Calculated properties

AgFeBrCl3 (space group P1); r²SCAN+U+rVV10; mean Bader charge (Ag): 0.59 e; mean Bader charge (Fe): 1.55 e; mean Bader charge (Br): -0.46 e; mean Bader charge (Cl): -0.56 e
ZnBe3Te4 (space group P-43m); HSE06; theoretical band gap: 2.71 eV